Within PET-OMAD-S (machine-learned potential), V₂Ru [I4/mmm, tetragonal] is found to have an elastic constant C44 of 101.4 GPa, a Poisson's ratio (Hill average) of 0.310, a longitudinal speed of sound in a polycrystal of 6.489 km/s, a transverse speed of sound in a polycrystal of 3.402 km/s and an elastic Debye temperature of 482.3 K.
LiMgPtBi [F-43m, cubic] was studied in r²SCAN, where its elastic constant C44 equals 33.41 GPa, its Poisson's ratio (Hill average) equals 0.385, its longitudinal speed of sound in a polycrystal equals 3.343 km/s, its transverse speed of sound in a polycrystal equals 1.448 km/s and its elastic Debye temperature equals 184.7 K.
Within SevenNet-0 (machine-learned potential), ScCoNiB₂ [I-4m2, tetragonal] is found to have an elastic constant C44 of 69.58 GPa, a Poisson's ratio (Hill average) of 0.333, a longitudinal speed of sound in a polycrystal of 6.723 km/s, a transverse speed of sound in a polycrystal of 3.365 km/s and an elastic Debye temperature of 517.1 K.
Within PET-OMat-S+D3(BJ) (machine-learned potential), MgCd₃HgSe₅ [R3m, rhombohedral] is found to have an elastic constant C44 of 12.36 GPa, a Poisson's ratio (Hill average) of 0.368, a longitudinal speed of sound in a polycrystal of 3.472 km/s, a transverse speed of sound in a polycrystal of 1.586 km/s and an elastic Debye temperature of 174.7 K.
Within PET-OMat-S (machine-learned potential), Pb₂Fe₂OS₂F₂ [I4/mmm, tetragonal] is found to have an elastic constant C44 of 21.05 GPa, a Poisson's ratio (Hill average) of 0.318, a longitudinal speed of sound in a polycrystal of 4.031 km/s, a transverse speed of sound in a polycrystal of 2.081 km/s and an elastic Debye temperature of 268.3 K.
TiSn₃S₆Se₂ [R-3m, rhombohedral] was studied in PET-MAD-S 1.6 (machine-learned potential), where its elastic constant C44 equals 26.87 GPa, its Poisson's ratio (Hill average) equals 0.258, its longitudinal speed of sound in a polycrystal equals 4.296 km/s, its transverse speed of sound in a polycrystal equals 2.453 km/s and its elastic Debye temperature equals 282.4 K.
Within SevenNet-0 (machine-learned potential), HfTiN₂O [I4mm, tetragonal] is found to have an elastic constant C44 of 13.83 GPa, a Poisson's ratio (Hill average) of 0.415, a longitudinal speed of sound in a polycrystal of 5.472 km/s, a transverse speed of sound in a polycrystal of 2.083 km/s and an elastic Debye temperature of 279.7 K.
NaMnSe₂ [I-4m2, tetragonal] was studied in PET-OMat-S (machine-learned potential), where its elastic constant C44 equals 3.56 GPa, its Poisson's ratio (Hill average) equals 0.418, its longitudinal speed of sound in a polycrystal equals 3.116 km/s, its transverse speed of sound in a polycrystal equals 1.167 km/s and its elastic Debye temperature equals 137.2 K.
Within BEEF-vdW, ZnHg₃S₄ [R3m, rhombohedral] is found to have an elastic constant C44 of 13.66 GPa, a Poisson's ratio (Hill average) of 0.357, a longitudinal speed of sound in a polycrystal of 3.288 km/s, a transverse speed of sound in a polycrystal of 1.550 km/s and an elastic Debye temperature of 175.5 K.
Ni6CoSb [P-6m2] was studied in SevenNet-l3i5 (machine-learned potential), where its elastic constant C44 equals 53.85 GPa, its Poisson's ratio (Hill average) equals 0.355, its longitudinal speed of sound in a polycrystal equals 5.525 km/s, its transverse speed of sound in a polycrystal equals 2.617 km/s and its elastic Debye temperature equals 384.2 K.
Within SevenNet-l3i5 (machine-learned potential), BaPtF₆ [R-3m, rhombohedral] is found to have an elastic constant C44 of 18.27 GPa, a Poisson's ratio (Hill average) of 0.320, a longitudinal speed of sound in a polycrystal of 3.417 km/s, a transverse speed of sound in a polycrystal of 1.759 km/s and an elastic Debye temperature of 234.6 K.
Within PET-OMat-S (machine-learned potential), InGa2Al3P6 [P3m1] is found to have an elastic constant C44 of 36.53 GPa, a Poisson's ratio (Hill average) of 0.257, a Vickers hardness (empirical estimate) of 6.521 GPa, a longitudinal speed of sound in a polycrystal of 6.310 km/s, a transverse speed of sound in a polycrystal of 3.609 km/s and an elastic Debye temperature of 427.7 K.
Ba₂AgSb [R3m, rhombohedral] was studied in PET-OMat-S (machine-learned potential), where its elastic constant C44 equals 6.95 GPa, its Poisson's ratio (Hill average) equals 0.300, its longitudinal speed of sound in a polycrystal equals 2.410 km/s, its transverse speed of sound in a polycrystal equals 1.289 km/s and its elastic Debye temperature equals 120.0 K.
Sr₃In₄O₉ [R3, rhombohedral] was studied in SevenNet-0 (machine-learned potential), where its elastic constant C44 equals 28.60 GPa, its Poisson's ratio (Hill average) equals 0.342, its longitudinal speed of sound in a polycrystal equals 5.401 km/s, its transverse speed of sound in a polycrystal equals 2.649 km/s and its elastic Debye temperature equals 357.2 K.
Within MACE-MPA-0 (machine-learned potential), Sr2Zn3Al [P-6m2] is found to have an elastic constant C44 of 25.75 GPa, a Poisson's ratio (Hill average) of 0.258, a longitudinal speed of sound in a polycrystal of 3.758 km/s, a transverse speed of sound in a polycrystal of 2.147 km/s and an elastic Debye temperature of 241.1 K.
Within GGA-PBEsol, In₄Al₃P₄Bi₃ [R3m, rhombohedral] is found to have an elastic constant C44 of 19.38 GPa, a Poisson's ratio (Hill average) of 0.314, a longitudinal speed of sound in a polycrystal of 3.908 km/s, a transverse speed of sound in a polycrystal of 2.037 km/s and an elastic Debye temperature of 223.6 K.
Sr₂ZnAs₂ [P3m1, trigonal] was studied in GGA-PBEsol, where its elastic constant C44 equals 5.58 GPa, its Poisson's ratio (Hill average) equals 0.344, its longitudinal speed of sound in a polycrystal equals 3.505 km/s, its transverse speed of sound in a polycrystal equals 1.711 km/s and its elastic Debye temperature equals 186.9 K.
Within GGA-PBEsol, LiAuTe₂ [P3m1, trigonal] is found to have an elastic constant C44 of 1.17 GPa, a Drude plasma energy (mean over directions) of 4.355 eV, a Drude plasma energy (in the basal plane) of 5.279 eV, a Drude plasma energy (along c) of 1.069 eV, a resistivity times mean free path, ρλ (mean over directions) of 16.98 10⁻¹⁶ Ω m² and a resistivity times mean free path, ρλ (in the basal plane) of 11.55 10⁻¹⁶ Ω m².
Within GGA-PBEsol, TiRuZnSn [I-4m2, tetragonal] is found to have an elastic constant C44 of 43.86 GPa, a Poisson's ratio (Hill average) of 0.416, a longitudinal speed of sound in a polycrystal of 4.746 km/s, a transverse speed of sound in a polycrystal of 1.799 km/s and an elastic Debye temperature of 243.3 K.
Ca6MgCd3InGa [I4mm] was studied in SevenNet-l3i5 (machine-learned potential), where its elastic constant C44 equals 20.32 GPa, its highest zone-centre vibration of the computed cell equals 172.1 cm⁻¹, its energy of mixing from Ca6MgCd3Ga2 and Ca6MgCd3In2 in the I4mm structure equals 4.228 meV/atom, its Poisson's ratio (Hill average) equals 0.299, its longitudinal speed of sound in a polycrystal equals 3.613 km/s and its transverse speed of sound in a polycrystal equals 1.934 km/s.
SnCSi₆ [P-42m, tetragonal] was studied in r²SCAN, where its elastic constant C44 equals 72.30 GPa, its Poisson's ratio (Hill average) equals 0.240, its Vickers hardness (empirical estimate) equals 9.458 GPa, its longitudinal speed of sound in a polycrystal equals 7.415 km/s, its transverse speed of sound in a polycrystal equals 4.339 km/s and its elastic Debye temperature equals 540.0 K.
Within PET-OMAD-S (machine-learned potential), Ta₃Mo₄ [R-3m, rhombohedral] is found to have an elastic constant C44 of 100.5 GPa, a Poisson's ratio (Hill average) of 0.339, a longitudinal speed of sound in a polycrystal of 4.979 km/s, a transverse speed of sound in a polycrystal of 2.455 km/s and an elastic Debye temperature of 324.3 K.
Within SevenNet-l3i5+D3(BJ) (machine-learned potential), SrPbSO₆ [P312, trigonal] is found to have an elastic constant C44 of 39.73 GPa, a Poisson's ratio (Hill average) of 0.314, a longitudinal speed of sound in a polycrystal of 5.060 km/s, a transverse speed of sound in a polycrystal of 2.637 km/s and an elastic Debye temperature of 368.6 K.
Within PET-OMAD-S (machine-learned potential), Zr₂CN₄ [P-3m1, trigonal] is found to have an elastic constant C44 of 7.11 GPa, a Poisson's ratio (Hill average) of 0.422, a longitudinal speed of sound in a polycrystal of 6.487 km/s, a transverse speed of sound in a polycrystal of 2.388 km/s and an elastic Debye temperature of 349.3 K.
TiZnIn₂ [P4/mmm, tetragonal] was studied in GGA-PBEsol (remark: doubtful: differences from other cells or methods may come from unequal k-meshes, smearings or other settings), where its elastic constant C44 equals 53.67 GPa.
FrScTe2 [P63/mmc] was studied in PET-MAD-S 1.6 (machine-learned potential), where its elastic constant C44 equals 16.04 GPa, its Poisson's ratio (Hill average) equals 0.257, its longitudinal speed of sound in a polycrystal equals 3.005 km/s, its transverse speed of sound in a polycrystal equals 1.718 km/s and its elastic Debye temperature equals 170.9 K.
Ti₂MoSn [P4/mmm, tetragonal] was studied in PET-OMat-S (machine-learned potential), where its elastic constant C44 equals 57.10 GPa, its Poisson's ratio (Hill average) equals 0.332, its longitudinal speed of sound in a polycrystal equals 5.195 km/s, its transverse speed of sound in a polycrystal equals 2.604 km/s and its elastic Debye temperature equals 335.5 K.
Mg₄IrPtSi₂ [P-6m2, hexagonal] was studied in PET-OMat-S (machine-learned potential), where its elastic constant C44 equals 65.52 GPa, its Poisson's ratio (Hill average) equals 0.223, its longitudinal speed of sound in a polycrystal equals 5.380 km/s, its transverse speed of sound in a polycrystal equals 3.213 km/s and its elastic Debye temperature equals 411.3 K.
LaAu4 [I4/mmm] was studied in PET-OMat-S (machine-learned potential), where its elastic constant C44 equals 9.51 GPa, its Poisson's ratio (Hill average) equals 0.434, its longitudinal speed of sound in a polycrystal equals 2.850 km/s, its transverse speed of sound in a polycrystal equals 0.975 km/s and its elastic Debye temperature equals 117.6 K.
Within PET-OMAD-S (machine-learned potential), PdAu2In [P4/mmm] is found to have an elastic constant C44 of 38.19 GPa, a Poisson's ratio (Hill average) of 0.404, a longitudinal speed of sound in a polycrystal of 3.511 km/s, a transverse speed of sound in a polycrystal of 1.411 km/s and an elastic Debye temperature of 185.3 K.
Within PET-OMat-S (machine-learned potential), YNi2Al [P4/mmm] is found to have an elastic constant C44 of 39.38 GPa, a Poisson's ratio (Hill average) of 0.355, a longitudinal speed of sound in a polycrystal of 4.785 km/s, a transverse speed of sound in a polycrystal of 2.269 km/s and an elastic Debye temperature of 304.5 K.
Within PBE0, Fr₂PI₄Br [I4mm, tetragonal] is found to have an elastic constant C44 of 4.52 GPa, a highest zone-centre vibration of the computed cell of 378.9 cm⁻¹, an energy of mixing from Fr2PBr5 and Fr2PI5 in the I4mm structure of 0.022 meV/atom, a Poisson's ratio (Hill average) of 0.267, a longitudinal speed of sound in a polycrystal of 1.601 km/s and a transverse speed of sound in a polycrystal of 0.903 km/s.